Calculated properties

* gaseous TiCl3(NSi2H6), name: trichloro(disilylamido)titanium: ωB97X-D3(BJ) min. Ti-Cl distance (centre to ligand) 2.179 angstrom, largest Ti–Cl separation between centre and ligand 2.187 angstrom, r(Ti-N) 1.819 angstrom, angle between two Ti–Cl bonds 111 deg, Cl-Ti-N bond angle (min.) 105 deg, largest Cl–Ti–N bond angle 109 deg
* gaseous TiCl3(OCH2CF3)⁺, doublet, rearranged, cation of: trichloro(2,2,2-trifluoroethoxo)titanium: ωB97X-D3(BJ) Ti-Cl distance (min.) 2.123 angstrom, r(Ti-O) 1.740 angstrom
* gaseous TiCl3(O2CH)⁺, doublet, rearranged, cation of: trichloro(formato)titanium: ωB97X-D3(BJ) Ti-Cl distance (min.) 2.109 angstrom, Ti-O distance (min.) 1.925 angstrom
* gaseous TiCl3(O2CH), name: trichloro(formato)titanium: ωB97X-D3(BJ) min. Ti-Cl distance (centre to ligand) 2.162 angstrom, largest Ti–Cl separation between centre and ligand 2.176 angstrom, min. Ti-O distance (centre to ligand) 2.007 angstrom, largest Ti–O separation between centre and ligand 2.142 angstrom, narrowest Cl–Ti–Cl angle 103 deg, maximum Cl–Ti–Cl valence angle 113 deg
* gaseous TiCl3(acac), acac: acetylacetonato: PBE0-D3(BJ) d_min(Ti-Cl), central atom to ligand 2.201 angstrom, longest Ti–Cl distance from central atom to ligand 2.225 angstrom, d_min(Ti-O), central atom to ligand 1.911 angstrom, longest Ti–O distance from central atom to ligand 2.011 angstrom, IAO partial charge of the central Ti atom 1.32 e, Q_Bader of the central Ti 2.20 e
* gaseous TiCl3(NH3), name: amminetrichlorotitanium: ωB97X-D3(BJ) min. Ti-Cl distance (centre to ligand) 2.225 angstrom, largest Ti–Cl separation between centre and ligand 2.241 angstrom, r(Ti-N) 2.164 angstrom, narrowest Cl–Ti–Cl angle 112 deg, maximum Cl–Ti–Cl valence angle 124 deg, Cl-Ti-N bond angle (min.) 96 deg
* gaseous TiCl4(NCMe)⁻, doublet, in loosely held pieces, anion of: (acetonitrile)tetrachlorotitanium: ωB97X-D3(BJ) Ti-Cl distance (min.) 2.280 angstrom, r(Ti-N) 6.482 angstrom
* gaseous TiCl4(CO): PBE0-D3(BJ) d_min(Ti-Cl), central atom to ligand 2.177 angstrom, longest Ti–Cl distance from central atom to ligand 2.197 angstrom, d(Ti-C), centre to ligand 2.409 angstrom, IAO partial charge of the central Ti atom 1.15 e, Q_Bader of the central Ti 2.09 e